First-principles data

Ca2N (R-3m) by DFT-r2SCAN → net spin moment 0.00 μ_B/atom
TiIrO$_4$ (No. 47) by DFT-r2SCAN → net spin moment 0.00 μ_B/atom